Computed values

compound  space group  method  result  measured
K2HgSn  Cmcm  DFT-PBE  density 4.23 g/cc; atomisation energy per atom 1.54 eV/atom  -
triclinic Cs9Ni8O17  No. 1  DFT-r2SCAN  density 4.27 g/cc; energy above the convex hull of competing phases 48 meV atom⁻¹; atomisation energy per atom 3.97 eV/atom; density of states at the Fermi level 0.14 per eV per atom  -
rhombohedral Br3Sc  No. 148  r2SCAN+rVV10  density 3.95 g/cc; energy above the convex hull of competing phases -342 meV atom⁻¹; atomisation energy per atom 4.12 eV/atom  density = 3.91 g/cm³ (293 K), cohesive energy = 3.68 eV per atom (heats of formation)
tetragonal Cu2MoSe4  No. 121  optB86b-vdW  density 5.50 g/cc; energy above the convex hull of competing phases 53 meV atom⁻¹  -